DFT results

When rs-ZnO with 8.33 cation% Li and 8.33 cation% Al (fully relaxed Zn$_{40}$Li$_{4}$Al$_{4}$O$_{48}$ supercell, one special quasi-random structure) is calculated with r2SCAN+rVV10 (remark: this method missed its lab check), the energy referenced to the wurtzite polymorph is 81.0 meV per formula unit.

We ran r2SCAN+rVV10 on Zn$_{0.67}$Mg$_{0.33}$O constrained to the flat-layered hexagonal structure and containing 8.33% Li on a cation basis plus compensating V_O on 4.17% of the O sublattice (fully relaxed Zn$_{28}$Mg$_{16}$Li$_{4}$O$_{46}$ supercell, one special quasi-random structure) (remark: not checked against measurements) and found that its energy referenced to the wurtzite polymorph is 23.8 meV per formula unit.